DFT results

At the r²SCAN+rVV10 level, AgLa₂Sb (space group No. 123) shows a Vzz(Sb) of -7.87 ×10²¹ V/m², an antimony electric field gradient (EFG) asymmetry parameter of 0.00, a magnitude of the Sb quadrupole coupling constant of 103 MHz and a highest NQR transition frequency for Sb of 31.0 MHz.
According to r²SCAN, SrAu6Zn3 (space group P21/c) has a Vzz(Sr) of 3.99 ×10²¹ V/m², a strontium electric field gradient (EFG) asymmetry parameter of 0.34, a magnitude of the Sr quadrupole coupling constant of 29.5 MHz and a highest NQR transition frequency for Sr of 4.86 MHz.
At the r²SCAN level, Co₂NiPd (space group No. 129) shows a Vzz(Ni) of -2.18 ×10²¹ V/m², a nickel electric field gradient (EFG) asymmetry parameter of 0.00, a magnitude of the Ni quadrupole coupling constant of 8.55 MHz, a highest NQR transition frequency for Ni of 4.28 MHz, a Vzz(Pd) of 2.27 ×10²¹ V/m² and a palladium electric field gradient (EFG) asymmetry parameter of 0.00.
At the r²SCAN level, As₂AuGe (space group No. 122) shows a Vzz(Ge) of -0.21 ×10²¹ V/m², a germanium electric field gradient (EFG) asymmetry parameter of 0.00, a magnitude of the Ge quadrupole coupling constant of 0.979 MHz, a highest NQR transition frequency for Ge of 0.163 MHz, a Vzz(As) of 7.56 ×10²¹ V/m² and an arsenic electric field gradient (EFG) asymmetry parameter of 0.95.
At the r²SCAN+rVV10 level, AuBaLiS₂ (space group No. 13) shows a Vzz(Li) of 0.102 ×10²¹ V/m², a lithium electric field gradient (EFG) asymmetry parameter of 0.18, a magnitude of the Li quadrupole coupling constant of 0.099 MHz, a highest NQR transition frequency for Li of 0.050 MHz, a Vzz(Ba) of 5.95 ×10²¹ V/m² and a barium electric field gradient (EFG) asymmetry parameter of 0.02.
At the r²SCAN level, CrFe₅Ta₆ (space group No. 65) shows a Vzz(Cr) of -0.22 ×10²¹ V/m², a chromium electric field gradient (EFG) asymmetry parameter of 0.72, a magnitude of the Cr quadrupole coupling constant of 0.793 MHz and a highest NQR transition frequency for Cr of 0.429 MHz.
According to r²SCAN+rVV10, MoSeS (space group P-6m2) has a Vzz(Se) of -9.95 ×10²¹ V/m², a selenium electric field gradient (EFG) asymmetry parameter of 0.00, a Vzz(S) of -5.78 ×10²¹ V/m², a sulfur electric field gradient (EFG) asymmetry parameter of 0.00, a magnitude of the S quadrupole coupling constant of 9.70 MHz and a highest NQR transition frequency for S of 4.85 MHz.
According to r²SCAN, Rb₂Be(SO₄)₂·2H₂O (space group No. 14) has a Vzz(Be) of -0.084 ×10²¹ V/m², a beryllium electric field gradient (EFG) asymmetry parameter of 0.17, a magnitude of the Be quadrupole coupling constant of 0.107 MHz and a highest NQR transition frequency for Be of 0.054 MHz.
According to r²SCAN, NaLaCo4P4 (space group P4/mmm) has a Vzz(Na) of -0.44 ×10²¹ V/m², a sodium electric field gradient (EFG) asymmetry parameter of 0.00, a magnitude of the Na quadrupole coupling constant of 1.10 MHz, a highest NQR transition frequency for Na of 0.548 MHz, a Vzz(La) of -4.29 ×10²¹ V/m² and a lanthanum electric field gradient (EFG) asymmetry parameter of 0.00.
According to r²SCAN, scheelite-type yttrium vanadate has a Vzz(Y) of -3.49 ×10²¹ V/m², an yttrium electric field gradient (EFG) asymmetry parameter of 0.00, a Vzz(V) of 5.04 ×10²¹ V/m², a vanadium electric field gradient (EFG) asymmetry parameter of 0.00, a magnitude of the V quadrupole coupling constant of 6.34 MHz and a highest NQR transition frequency for V of 1.36 MHz.
According to r²SCAN+rVV10, Br₄Cl₂Cs₂Hf (space group No. 12) has a Vzz(Cl) of 6.09 ×10²¹ V/m², a chlorine electric field gradient (EFG) asymmetry parameter of 0.24, a magnitude of the Cl quadrupole coupling constant of 12.0 MHz and a highest NQR transition frequency for Cl of 6.08 MHz.
At the r²SCAN level, Mg₂Pd₅Pt₄ (space group No. 2) shows a Vzz(Mg) of -0.69 ×10²¹ V/m², a magnesium electric field gradient (EFG) asymmetry parameter of 0.62, a magnitude of the Mg quadrupole coupling constant of 3.32 MHz and a highest NQR transition frequency for Mg of 0.935 MHz.